Relaxed structures from a DFT study of the reaction Nb-O + H2S → Nb-SH + H-O of one molecule with one Nb-O bond in amorphous Nb2O5

They can include metastable forms, forms that only their symmetry keeps from distorting, and reference structures, such as a clean host or a free molecule. Many lattices were held, and may come from another functional. Learned potentials proposed many of the starting structures, and made any amorphous part.

A cell of the film with the gas or its products, at a minimum along the reaction's path (2 H, 30 Nb, 75 O and 1 S atoms), relaxed in r2SCAN+rVV10:
108
Lattice="11.3899 -0.5111 0.0413 -0.4884 11.5831 0.5263 0.0426 0.534 10.9137" pbc="T T T"
O 10.227 0.536 0.233
Nb 0.623 8.482 0.583
O 2.945 2.154 0.717
O 10.102 7.095 0.79
O 7.521 0.236 0.904
O 0.912 6.615 0.9
O 7.433 7.374 0.868
O 2.722 4.718 1.016
O 0.045 3.971 1.109
O 8.541 4.89 1.187
Nb 3.115 6.506 1.231
Nb 10.438 5.158 1.259
Nb 6.719 5.551 1.275
O 4.924 6.547 1.38
O 2.56 8.555 1.354
O 4.958 9.834 1.39
O 5.822 3.935 1.634
Nb 1.65 3.163 1.66
O 9.007 9.722 1.681
Nb 9.126 0.014 1.766
O 5.576 1.384 2.147
O 0.197 9.187 2.359
O 0.72 1.656 2.635
Nb 5.537 11.154 2.63
S 2.709 11.222 2.829
O 9.11 1.423 2.994
O 10.601 5.423 3.06
O 2.693 6.503 3.137
O 6.915 5.916 3.203
H 3.499 0.498 3.315
Nb 5.531 2.958 3.269
O 2.107 3.726 3.358
O 8.938 7.826 3.386
H 2.905 10.082 3.529
O 7.256 10.491 3.458
O 4.602 4.516 3.938
Nb 10.478 8.762 3.862
O 9.907 10.646 3.909
O 7.149 2.981 4.111
Nb 0.309 0.832 4.24
O 4.168 1.992 4.282
Nb 2.886 5.185 4.402
Nb 7.506 7.094 4.493
O 5.119 10.857 4.467
O 5.78 8.159 4.566
O 9.884 3.706 4.767
Nb 8.797 2.205 4.899
O -0.254 7.897 4.925
O 3.279 8.832 4.995
O 0.618 10.516 5.042
Nb 10.706 5.431 5.134
O 7.737 0.5 5.184
O 1.101 5.462 5.181
O 10.386 1.088 5.319
O 1.682 1.477 5.367
Nb 6.755 10.389 5.411
O 8.816 6.179 5.452
O 8.107 8.877 5.488
O 3.737 6.297 5.801
Nb 2.22 9.918 6.029
Nb 3.45 1.809 6.064
O 3.104 3.844 6.24
Nb 4.778 7.929 6.211
O 6.657 6.979 6.468
O 3.163 11.408 6.463
O 5.367 2.174 6.573
O 8.136 2.654 6.656
O 5.518 9.654 6.791
O 10.602 5.082 7.073
O 10.113 8.865 7.098
Nb 8.32 8.241 7.403
O 3.251 8.69 7.373
O 7.819 10.233 7.465
O 5.536 4.505 7.616
Nb 3.62 5.118 7.609
O 1.125 9.556 7.606
Nb 6.594 2.553 7.858
O 3.145 1.699 7.96
O 2.037 6.29 7.99
O 4.739 6.766 8.025
O 6.87 0.671 8.228
O 8.508 6.365 8.162
Nb 6.579 5.993 8.463
Nb 9.598 4.587 8.556
O 10.202 2.709 8.717
O 7.672 4.124 8.747
Nb 2.085 7.971 8.741
O 6.828 8.208 8.675
Nb 10.937 9.468 8.732
O 10.695 11.374 8.678
Nb 6.49 10.356 8.843
O 3.247 4.173 9.132
O 9.213 8.696 9.26
Nb 11.05 1.225 9.449
O 5.35 2.54 9.46
O 0.306 8.194 9.475
O 4.707 9.919 9.475
O 1.326 2.208 9.764
Nb 3.538 2.301 9.759
O 10.331 5.249 10.031
O 1.825 9.959 10.108
O 6.309 5.92 10.249
O 3.184 7.67 10.21
O 3.805 0.448 10.335
O 7.522 10.328 10.342
O 10.78 9.832 10.751
Nb 3.619 10.233 10.943
Nb 8.787 9.056 11.234

A cell of the film with the gas or its products, at a minimum along the reaction's path (2 H, 30 Nb, 75 O and 1 S atoms), relaxed in r2SCAN+rVV10:
108
Lattice="11.3899 -0.5111 0.0413 -0.4884 11.5831 0.5263 0.0426 0.534 10.9137" pbc="T T T"
O 10.245 0.513 0.226
Nb 0.607 8.466 0.556
O 2.842 2.143 0.7
O 10.09 7.082 0.776
O 7.539 0.246 0.916
O 0.892 6.599 0.888
O 7.419 7.36 0.856
O 2.696 4.694 1.045
O 0.002 3.943 1.118
O 8.52 4.889 1.185
Nb 3.085 6.478 1.221
Nb 10.411 5.143 1.255
Nb 6.693 5.553 1.283
O 2.533 8.543 1.349
O 4.9 6.525 1.389
O 4.944 9.834 1.41
O 5.829 3.901 1.607
Nb 1.595 3.14 1.69
O 9 9.711 1.656
Nb 9.16 0.012 1.771
O 5.489 1.33 2.115
O 0.181 9.212 2.33
O 0.712 1.595 2.649
Nb 5.583 11.135 2.616
H 1.685 11.427 2.553
O 9.127 1.425 2.992
O 10.582 5.402 3.056
O 2.666 6.485 3.133
Nb 5.502 2.929 3.227
O 6.897 5.891 3.211
H 3.48 0.683 3.274
S 2.735 11.02 3.294
O 2.046 3.703 3.393
O 8.911 7.816 3.375
O 7.276 10.486 3.459
Nb 10.456 8.757 3.838
O 4.561 4.472 3.887
O 9.871 10.648 3.874
O 7.114 2.936 4.076
Nb 0.263 0.81 4.282
O 4.143 1.97 4.278
Nb 2.859 5.169 4.395
O 5.125 10.845 4.45
Nb 7.489 7.085 4.493
O 5.785 8.153 4.571
O 9.861 3.698 4.76
Nb 8.769 2.204 4.896
O -0.256 7.873 4.869
O 3.275 8.706 4.998
Nb 10.689 5.425 5.134
O 0.45 10.471 5.098
O 7.729 0.485 5.186
O 1.091 5.469 5.201
O 10.346 1.08 5.351
O 1.662 1.426 5.378
Nb 6.755 10.37 5.417
O 8.815 6.193 5.464
O 8.104 8.864 5.484
O 3.771 6.225 5.794
Nb 2.205 9.897 5.907
Nb 3.449 1.76 6.065
Nb 4.747 7.912 6.212
O 3.077 3.791 6.251
O 3.154 11.36 6.427
O 6.649 6.965 6.476
O 5.344 2.141 6.58
O 8.094 2.672 6.636
O 5.515 9.639 6.783
O 10.566 5.05 7.072
O 10.098 8.728 7.087
Nb 8.285 8.203 7.398
O 3.254 8.726 7.358
O 1.118 9.555 7.538
O 7.813 10.203 7.46
O 5.497 4.476 7.639
Nb 3.583 5.085 7.605
Nb 6.577 2.519 7.871
O 3.15 1.604 7.969
O 2.038 6.297 7.968
O 4.708 6.748 8.022
O 6.895 0.656 8.216
O 8.465 6.327 8.185
Nb 6.537 5.966 8.473
Nb 9.562 4.555 8.556
O 10.634 11.319 8.626
O 10.15 2.664 8.701
Nb 2.098 7.99 8.714
O 6.789 8.199 8.688
Nb 10.925 9.42 8.679
O 7.635 4.081 8.769
Nb 6.475 10.322 8.841
O 3.199 4.125 9.126
O 9.189 8.674 9.246
Nb 11.005 1.17 9.405
O 0.306 8.176 9.442
O 5.298 2.467 9.458
O 4.679 9.986 9.492
O 1.288 2.146 9.673
Nb 3.483 2.259 9.751
O 10.308 5.21 10.029
O 1.828 9.926 10.078
O 3.168 7.645 10.204
O 6.274 5.903 10.257
O 7.504 10.318 10.341
O 3.681 0.433 10.501
O 10.776 9.812 10.712
Nb 3.585 10.241 10.975
Nb 8.778 9.041 11.214

A cell of the film after the reaction (2 H, 30 Nb, 75 O and 1 S atoms), relaxed in r2SCAN+rVV10:
108
Lattice="11.3899 -0.5111 0.0413 -0.4884 11.5831 0.5263 0.0426 0.534 10.9137" pbc="T T T"
O 10.075 0.521 0.211
Nb 0.605 8.509 0.544
O 2.94 2.245 0.669
O 10.097 7.106 0.739
O 0.895 6.631 0.844
O 7.412 7.378 0.81
O 7.339 0.154 0.938
O 2.708 4.751 1.004
O 0.042 3.977 1.054
O 8.531 4.928 1.184
Nb 10.444 5.16 1.216
Nb 3.095 6.522 1.182
Nb 6.702 5.558 1.269
O 4.907 6.552 1.337
O 2.5 8.574 1.34
O 4.827 9.83 1.538
Nb 1.631 3.163 1.647
O 5.846 3.915 1.615
Nb 8.99 -0.011 1.748
O 8.955 9.704 1.695
O 5.435 1.369 2.144
O 0.137 9.194 2.326
O 0.698 1.656 2.547
Nb 5.398 11.16 2.738
O 8.992 1.433 2.931
H 2.366 9.969 2.89
O 10.623 5.411 3.012
O 2.683 6.54 3.103
O 6.819 5.955 3.195
Nb 5.483 2.969 3.253
O 2.07 3.762 3.349
O 8.866 7.788 3.333
S 2.726 11.169 3.382
O 7.139 10.505 3.534
Nb 10.397 8.772 3.817
O 4.573 4.53 3.885
O 9.833 10.685 3.855
Nb 0.339 0.78 4.141
O 7.093 2.92 4.112
O 4.13 2.043 4.309
Nb 2.861 5.231 4.367
Nb 7.484 7.09 4.49
O 5.847 8.325 4.632
O 9.894 3.698 4.685
Nb 8.798 2.212 4.839
O 5.246 11.143 4.751
O 11.041 7.355 4.885
O 3.29 8.766 5.004
O 0.442 10.415 5.024
Nb 10.687 5.423 5.097
O 10.48 1.162 5.167
O 1.112 5.525 5.182
O 7.984 0.438 5.267
O 1.695 1.3 5.393
O 8.769 6.096 5.389
H 4.48 11.334 5.353
O 8.264 8.825 5.488
Nb 6.953 10.33 5.541
O 3.829 6.302 5.756
Nb 2.255 10.03 5.843
Nb 3.396 1.844 6.051
O 3.071 3.86 6.228
Nb 4.767 7.971 6.228
O 3.32 11.422 6.435
O 6.669 7.016 6.476
O 5.34 2.167 6.575
O 8.124 2.699 6.598
O 5.609 9.721 6.842
O 10.566 5.039 7.031
O 10.186 8.703 7.119
Nb 8.377 8.18 7.446
O 3.334 8.846 7.36
O 1.184 9.703 7.523
O 7.91 10.174 7.476
O 5.507 4.533 7.604
Nb 3.602 5.15 7.589
Nb 6.598 2.54 7.818
O 2.077 6.404 7.916
O 3.107 1.677 7.964
O 4.728 6.807 8.022
O 6.926 0.665 8.169
O 8.5 6.325 8.16
Nb 9.582 4.53 8.526
Nb 6.558 5.997 8.464
O 10.628 11.373 8.624
O 10.2 2.667 8.709
O 7.65 4.102 8.736
Nb 2.147 8.089 8.673
O 6.85 8.194 8.712
Nb 10.975 9.489 8.676
Nb 6.503 10.35 8.838
O 3.192 4.181 9.085
O 9.247 8.688 9.254
O 5.32 2.521 9.41
O 0.359 8.253 9.421
Nb 10.998 1.163 9.464
O 4.751 9.998 9.563
Nb 3.514 2.307 9.737
O 1.275 2.118 9.806
O 10.305 5.229 9.991
O 1.838 10.029 10.089
O 6.279 5.897 10.243
O 3.181 7.736 10.18
O 7.57 10.361 10.312
O 3.77 0.497 10.485
O 10.782 9.878 10.72
Nb 3.583 10.29 10.985
Nb 8.783 9.049 11.213

A cell of the film with the gas or its products, at a minimum along the reaction's path (2 H, 30 Nb, 75 O and 1 S atoms), relaxed in r2SCAN+rVV10:
108
Lattice="11.7496 0.6329 -0.6674 0.645 11.8443 -0.1247 -0.666 -0.1258 11.2873" pbc="T T T"
O 7.093 1.185 -0.362
O 1.792 1.02 0.158
Nb 10.269 3.934 0.162
O 3.155 9.524 0.218
Nb 5.371 5.563 0.399
Nb 11.459 10.777 0.396
Nb 6.269 11.913 0.407
O 4.463 1.55 0.49
O 11.832 6.743 0.607
O 11.174 2.239 0.669
O 9.003 5.219 0.779
O 7.985 10.638 0.883
O 3.957 4.279 0.987
Nb 8.575 8.829 1.139
O 10.551 9.226 1.06
O 4.377 6.891 1.265
Nb 3.022 8.225 1.43
O 6.626 4.912 1.535
O 5.277 10.8 1.517
O 7.267 7.619 1.669
Nb 3.674 2.66 1.819
O 1.243 10.925 1.882
O 10.343 11.697 1.888
Nb 1.019 0.944 2
O 11.103 4.354 1.966
O 1.841 2.966 2.091
O 6.469 0.838 2.206
O 9.628 7.349 2.334
Nb 11.653 7.633 2.344
S 8.701 2.415 2.378
Nb 8.166 5.979 2.377
O 1.355 8.104 2.363
Nb 8.643 11.751 2.576
O 2.996 0.698 2.679
O 3.849 9.115 2.908
H 9.753 2.535 3.206
H 7.817 3.058 3.158
O 8.41 9.856 3.227
O 4.72 2.897 3.341
Nb 4.399 10.87 3.265
O 0.586 1.585 3.783
O 9.019 5.057 3.777
O 6.761 6.282 3.785
Nb 0.62 3.505 3.935
O 0.652 5.608 3.88
O 11.496 8.742 4.007
O 5.962 10.739 4.207
O 8.609 12.092 4.49
O 2.492 3.806 4.654
O 2.945 10.891 4.657
O 11.288 4.087 4.821
Nb 7.676 10.013 5.059
Nb 4.171 3.244 5.177
Nb 9.529 4.338 5.55
O 5.271 4.769 5.478
Nb 6.252 6.389 5.542
O 7.125 8.379 5.472
O 3.642 1.395 5.591
O 8.746 2.679 5.628
O 4.669 7.411 5.731
O 6.009 2.288 5.805
Nb 11.218 9.253 5.772
O 9.527 9.948 5.846
Nb 7.401 1.283 6.186
O 8.142 5.794 6.166
O 10.548 7.427 6.234
O 0.566 10.224 6.298
Nb 2.428 10.581 6.379
O 7.162 11.272 6.48
O 2.903 8.817 6.748
O 3.668 3.285 7.196
O 10.174 4.814 7.22
O 4.295 11.05 7.18
O 1.569 0.503 7.422
Nb 3.425 1.259 7.471
Nb 9.465 6.665 7.534
Nb 4.136 7.566 7.621
O 5.898 6.48 7.687
O 3.245 5.857 7.846
O 8.236 8.024 7.914
O 7.937 1.444 7.959
O 0.433 8.398 8.207
O 5.038 0.964 8.33
O 5.589 8.871 8.288
Nb 6.015 10.765 8.325
O 11.127 1.905 8.583
Nb 3.003 4.227 8.814
O 2.419 2.186 9.042
O 10.708 7.054 9.01
O 7.698 11.041 9.014
O 8.225 5.781 9.106
Nb 7.018 7.101 9.198
O 3.112 8.088 9.209
O 1.721 10.659 9.19
Nb 0.987 0.784 9.549
Nb 1.459 8.862 9.698
Nb 7.865 0.968 9.827
O 1.453 4.688 9.755
O 4.36 4.339 9.995
O 5.202 10.933 10.046
O 10.868 4.527 10.341
O 8.502 2.716 10.36
O 5.632 6.545 10.453
O 9.872 11.81 10.504
O 7.772 8.253 10.654
Nb 0.103 5.642 10.846
O -0.115 9.228 10.922
O 1.37 7.089 11.088

A cell of the film with the gas or its products, at a minimum along the reaction's path (2 H, 30 Nb, 75 O and 1 S atoms), relaxed in r2SCAN+rVV10:
108
Lattice="11.7496 0.6329 -0.6674 0.645 11.8443 -0.1247 -0.666 -0.1258 11.2873" pbc="T T T"
O 7.073 1.184 -0.382
O 1.849 1.072 0.196
Nb 10.165 3.815 0.2
O 3.156 9.476 0.226
Nb 5.313 5.58 0.357
Nb 6.289 11.906 0.447
O 4.484 1.544 0.494
Nb 11.476 10.758 0.464
O 11.816 6.724 0.627
O 11.219 2.217 0.685
O 3.904 4.261 0.936
O 8.974 5.159 0.857
O 8.078 10.725 0.888
O 10.535 9.196 1.056
Nb 8.571 8.889 1.198
O 4.325 6.86 1.295
Nb 2.971 8.194 1.446
O 6.565 4.952 1.494
O 5.276 10.741 1.497
O 7.241 7.66 1.716
Nb 3.654 2.661 1.795
O 1.313 10.916 1.873
Nb 1.052 0.928 2.014
O 10.46 11.623 1.993
O 11.022 4.322 2.095
O 1.828 2.996 2.16
O 6.391 0.784 2.275
S 8.716 2.421 2.272
H 7.484 2.958 2.257
O 9.597 7.357 2.335
Nb 11.628 7.582 2.349
Nb 8.08 6.015 2.382
O 1.297 8.117 2.378
Nb 8.718 11.915 2.568
O 3.028 0.696 2.678
H 10.282 4.648 2.68
O 3.821 9.085 2.915
O 8.41 9.882 3.203
Nb 4.4 10.836 3.242
O 4.679 2.959 3.329
O 9.12 5.121 3.741
O 0.679 1.558 3.839
O 6.742 6.18 3.804
O 0.644 5.542 3.861
O 11.497 8.674 4.036
Nb 0.772 3.432 4.069
O 5.936 10.695 4.217
O 8.637 12.073 4.5
O 2.951 10.88 4.656
O 2.511 3.793 4.784
O 11.333 4.076 4.839
Nb 7.684 9.994 5.003
Nb 4.271 3.199 5.205
O 7.141 8.342 5.412
Nb 9.517 4.311 5.515
O 5.293 4.741 5.541
O 3.661 1.367 5.601
Nb 6.242 6.399 5.58
O 8.742 2.665 5.657
O 4.659 7.38 5.733
O 6.02 2.256 5.815
Nb 11.208 9.222 5.78
O 9.523 9.92 5.835
Nb 7.425 1.24 6.197
O 8.14 5.757 6.159
O 10.533 7.405 6.277
O 0.574 10.187 6.295
Nb 2.427 10.557 6.371
O 7.178 11.246 6.466
O 2.911 8.796 6.758
O 3.686 3.249 7.208
O 10.169 4.771 7.185
O 4.302 11.022 7.193
O 1.573 0.464 7.44
Nb 3.432 1.226 7.479
Nb 9.438 6.616 7.543
O 5.889 6.483 7.695
Nb 4.113 7.546 7.654
O 3.214 5.831 7.828
O 8.224 8.006 7.906
O 7.972 1.373 7.962
O 0.419 8.382 8.226
O 5.053 0.939 8.326
O 5.58 8.858 8.296
Nb 6.014 10.745 8.33
O 11.148 1.885 8.63
Nb 2.98 4.203 8.796
O 2.425 2.154 9.043
O 10.691 6.973 9.023
O 7.724 11.005 9.014
O 8.193 5.795 9.143
Nb 7.014 7.144 9.228
O 3.09 8.049 9.22
O 1.711 10.64 9.248
Nb 1.007 0.76 9.58
Nb 1.421 8.833 9.729
Nb 7.856 0.885 9.836
O 1.421 4.632 9.751
O 4.342 4.337 9.965
O 5.25 10.914 10.058
O 8.491 2.69 10.288
O 5.569 6.583 10.435
O 10.815 4.489 10.459
O 9.867 11.793 10.591
O 7.708 8.283 10.7
Nb 0.075 5.562 10.865
O -0.118 9.214 10.949
O 1.334 7.042 11.104

A cell of the film after the reaction (2 H, 30 Nb, 75 O and 1 S atoms), relaxed in r2SCAN+rVV10:
108
Lattice="11.7496 0.6329 -0.6674 0.645 11.8443 -0.1247 -0.666 -0.1258 11.2873" pbc="T T T"
O 10.518 11.873 -0.682
O 7.067 1.13 -0.391
O 1.804 0.963 0.137
Nb 10.115 3.74 0.154
O 3.19 9.458 0.209
Nb 5.341 5.559 0.391
Nb 6.288 11.837 0.429
O 4.458 1.457 0.471
Nb 11.496 10.748 0.494
O 11.204 2.182 0.629
O 11.896 6.625 0.717
O 8.993 5.125 0.855
O 8.067 10.7 0.905
O 4.016 4.189 0.957
O 10.552 9.162 1.046
Nb 8.575 8.859 1.201
O 4.296 6.82 1.298
H 11.53 5.337 1.422
Nb 2.96 8.172 1.415
O 6.606 4.942 1.524
O 5.3 10.7 1.529
O 7.28 7.626 1.745
Nb 3.749 2.592 1.821
O 11.267 4.461 1.867
O 1.321 10.929 1.905
Nb 1.069 0.941 1.959
O 10.452 11.591 1.997
O 1.936 2.915 2.072
O 6.413 0.816 2.234
S 8.825 2.429 2.322
H 7.612 3.009 2.338
O 9.635 7.34 2.342
Nb 8.158 5.963 2.402
Nb 11.633 7.68 2.433
O 1.276 8.167 2.365
Nb 8.704 11.913 2.564
O 3.026 0.646 2.683
O 3.795 9.043 2.906
O 8.415 9.888 3.221
Nb 4.37 10.791 3.249
O 4.729 2.909 3.389
O 0.598 1.623 3.765
O 9.078 5.135 3.82
O 6.733 6.186 3.806
O 0.61 5.611 3.934
Nb 0.696 3.467 4.062
O 11.471 8.746 4.059
O 5.907 10.671 4.227
O 8.579 12.09 4.49
O 2.473 3.77 4.727
O 2.919 10.848 4.662
O 11.322 4.066 4.876
Nb 7.657 10.002 5.005
Nb 4.229 3.213 5.217
O 7.139 8.345 5.42
Nb 9.506 4.306 5.532
O 5.241 4.763 5.537
O 3.638 1.367 5.612
Nb 6.248 6.391 5.559
O 8.71 2.667 5.671
O 4.656 7.397 5.737
Nb 11.163 9.261 5.839
O 5.982 2.288 5.898
O 9.488 9.966 5.888
Nb 7.39 1.253 6.203
O 8.101 5.757 6.197
O 10.487 7.43 6.273
O 0.534 10.211 6.337
Nb 2.402 10.545 6.382
O 7.125 11.251 6.465
O 2.864 8.78 6.756
O 3.643 3.253 7.221
O 10.148 4.794 7.204
O 4.262 11.014 7.192
O 1.547 0.483 7.417
Nb 3.404 1.232 7.482
Nb 9.414 6.629 7.558
Nb 4.088 7.513 7.626
O 5.844 6.465 7.72
O 3.154 5.814 7.812
O 8.191 8.011 7.919
O 7.978 1.314 7.953
O 5.011 0.917 8.35
O 0.363 8.381 8.25
O 5.54 8.853 8.271
Nb 5.982 10.725 8.298
O 11.102 1.863 8.596
Nb 2.952 4.205 8.813
O 2.383 2.159 9.046
O 7.703 10.955 8.995
O 8.164 5.791 9.145
O 10.652 6.993 9.055
Nb 6.98 7.133 9.229
O 3.068 8.018 9.213
O 1.725 10.617 9.175
Nb 0.968 0.741 9.525
Nb 1.426 8.833 9.72
Nb 7.839 0.801 9.822
O 1.395 4.63 9.798
O 4.328 4.368 9.957
O 5.242 10.862 10.052
O 8.433 2.647 10.249
O 10.726 4.507 10.42
O 5.575 6.584 10.474
O 7.701 8.274 10.707
Nb 0.044 5.55 10.875
O -0.081 9.251 10.961
O 1.291 7.049 11.109

A cell of the film with the gas or its products, at a minimum along the reaction's path (2 H, 30 Nb, 75 O and 1 S atoms), relaxed in r2SCAN+rVV10:
108
Lattice="11.7496 0.6329 -0.6674 0.645 11.8443 -0.1247 -0.666 -0.1258 11.2873" pbc="T T T"
O 7.122 1.136 -0.284
O 1.787 0.97 0.139
Nb 10.307 3.923 0.163
O 3.125 9.502 0.216
Nb 5.37 5.541 0.372
Nb 11.424 10.794 0.356
Nb 6.244 11.838 0.382
O 4.471 1.506 0.471
O 11.802 6.728 0.586
O 11.18 2.211 0.655
O 9.022 5.191 0.784
O 7.943 10.582 0.873
O 3.97 4.239 0.96
Nb 8.585 8.802 1.131
O 10.556 9.26 1.091
H 8 2.294 1.247
O 4.378 6.861 1.254
Nb 3.028 8.194 1.43
O 6.634 4.901 1.497
O 5.236 10.728 1.478
O 7.279 7.591 1.679
O 10.231 11.802 1.74
Nb 3.682 2.622 1.795
O 1.202 10.891 1.883
Nb 1.023 0.906 1.979
O 11.118 4.314 1.956
O 1.851 2.921 2.059
O 6.37 0.718 2.261
O 9.637 7.335 2.314
Nb 8.181 5.955 2.372
Nb 11.66 7.597 2.353
O 1.389 8.021 2.381
S 8.527 2.505 2.482
Nb 8.601 11.738 2.577
O 3.005 0.659 2.658
H 7.353 3.015 2.912
O 3.85 9.079 2.911
O 8.436 9.838 3.223
O 4.728 2.88 3.32
Nb 4.409 10.835 3.251
O 0.618 1.538 3.77
O 9.083 5.105 3.79
O 6.762 6.204 3.774
Nb 0.62 3.442 3.938
O 0.635 5.562 3.877
O 11.503 8.707 4.009
O 5.97 10.688 4.196
O 8.622 12.049 4.501
O 2.49 3.774 4.625
O 2.947 10.864 4.635
O 11.318 4.033 4.836
Nb 7.69 9.975 5.052
Nb 4.168 3.213 5.157
O 7.143 8.332 5.439
Nb 9.543 4.299 5.516
O 5.263 4.734 5.483
Nb 6.258 6.347 5.533
O 3.63 1.37 5.577
O 8.724 2.654 5.581
O 4.682 7.383 5.72
O 5.999 2.243 5.771
Nb 11.224 9.217 5.777
O 9.532 9.909 5.855
Nb 7.401 1.262 6.171
O 8.134 5.752 6.159
O 10.548 7.387 6.222
O 0.57 10.191 6.286
Nb 2.429 10.553 6.356
O 7.164 11.235 6.476
O 2.91 8.792 6.726
O 3.651 3.261 7.176
O 10.168 4.77 7.197
O 4.297 11.031 7.155
O 1.567 0.472 7.412
Nb 3.418 1.24 7.46
Nb 9.463 6.619 7.514
Nb 4.14 7.541 7.606
O 5.897 6.453 7.68
O 3.24 5.839 7.828
O 8.236 7.986 7.898
O 7.915 1.45 7.953
O 0.43 8.364 8.206
O 5.03 0.949 8.322
O 5.596 8.852 8.266
Nb 6.011 10.742 8.294
O 11.122 1.899 8.563
Nb 2.996 4.208 8.798
O 2.409 2.164 9.027
O 10.704 7.019 8.991
O 7.673 11.04 9.023
O 8.224 5.742 9.098
Nb 7.027 7.07 9.187
O 3.11 8.08 9.191
O 1.697 10.635 9.182
Nb 0.976 0.762 9.527
O 1.458 4.674 9.745
Nb 1.457 8.84 9.7
Nb 7.854 0.964 9.817
O 4.366 4.32 9.966
O 5.167 10.904 10.013
O 10.892 4.493 10.318
O 8.479 2.695 10.412
O 5.624 6.54 10.437
O 9.909 11.815 10.38
O 7.804 8.206 10.649
Nb 0.099 5.63 10.839
O -0.136 9.194 10.922
O 1.372 7.065 11.079

A cell of the film after the reaction (2 H, 30 Nb, 75 O and 1 S atoms), relaxed in r2SCAN+rVV10:
108
Lattice="11.7496 0.6329 -0.6674 0.645 11.8443 -0.1247 -0.666 -0.1258 11.2873" pbc="T T T"
O 10.486 11.884 -0.598
O 7.064 1.195 -0.353
O 1.871 0.956 0.113
Nb 10.256 3.855 0.188
O 3.179 9.49 0.16
Nb 5.361 5.586 0.349
Nb 11.541 10.685 0.41
Nb 6.275 11.834 0.353
O 4.512 1.512 0.502
O 11.257 2.196 0.6
O 11.825 6.74 0.565
O 9.005 5.158 0.807
O 3.982 4.254 0.946
O 10.497 9.196 1.004
O 8.05 10.808 0.956
O 4.325 6.868 1.236
Nb 8.54 8.892 1.211
Nb 2.975 8.212 1.375
O 6.613 4.947 1.487
O 5.317 10.715 1.487
O 7.268 7.636 1.696
Nb 3.703 2.649 1.782
O 1.334 10.896 1.838
O 11.163 4.342 1.934
Nb 1.079 0.908 1.951
O 1.875 2.932 2.019
O 10.546 11.538 2.118
S 8.819 2.372 2.293
H 7.611 2.961 2.292
O 9.616 7.355 2.309
Nb 11.64 7.607 2.297
O 1.25 8.195 2.253
O 6.344 0.811 2.378
Nb 8.174 5.962 2.37
Nb 8.842 11.873 2.579
O 3.056 0.664 2.654
H 5.998 1.611 2.827
O 3.804 9.077 2.866
O 8.423 9.858 3.193
Nb 4.398 10.818 3.231
O 4.815 2.829 3.297
O 0.662 1.565 3.744
O 9.062 5.094 3.771
O 0.699 5.611 3.814
O 6.748 6.215 3.761
Nb 0.656 3.462 3.9
O 11.498 8.709 3.971
O 5.932 10.665 4.216
O 8.628 12.068 4.486
O 2.569 3.783 4.551
O 2.954 10.861 4.629
O 11.349 4.079 4.805
Nb 7.68 9.985 4.994
Nb 4.211 3.212 5.155
O 7.155 8.337 5.402
Nb 9.574 4.289 5.494
O 5.296 4.731 5.484
Nb 6.27 6.362 5.52
O 3.668 1.369 5.555
O 8.793 2.634 5.674
O 4.675 7.372 5.698
Nb 11.211 9.22 5.73
O 6.049 2.24 5.796
O 9.533 9.935 5.807
Nb 7.457 1.262 6.204
O 8.129 5.755 6.156
O 10.511 7.413 6.208
O 0.577 10.184 6.274
Nb 2.432 10.553 6.352
O 7.182 11.226 6.474
O 2.933 8.801 6.73
O 3.668 3.26 7.149
O 4.305 11.036 7.147
O 10.173 4.796 7.166
O 1.577 0.487 7.382
Nb 3.434 1.232 7.435
Nb 9.416 6.644 7.495
Nb 4.151 7.518 7.586
O 5.908 6.502 7.681
O 3.23 5.824 7.785
O 8.239 8.057 7.878
O 7.936 1.363 7.999
O 0.447 8.34 8.159
O 5.045 0.942 8.308
O 5.605 8.885 8.264
Nb 6.054 10.761 8.251
O 11.142 1.839 8.595
Nb 2.997 4.203 8.775
O 2.434 2.161 9.006
O 10.701 7.004 8.958
O 7.694 11.011 9.05
O 8.207 5.865 9.131
O 1.748 10.606 9.125
Nb 7.017 7.208 9.209
O 3.132 8.033 9.181
Nb 1.014 0.729 9.513
Nb 1.476 8.804 9.637
O 1.45 4.657 9.722
Nb 7.869 0.918 9.887
O 4.356 4.354 9.947
O 5.185 10.926 10.015
O 8.518 2.674 10.322
O 10.83 4.508 10.352
O 5.61 6.588 10.424
O 7.651 8.383 10.69
Nb 0.075 5.59 10.802
O -0.105 9.24 10.862
O 1.338 7.074 11.034
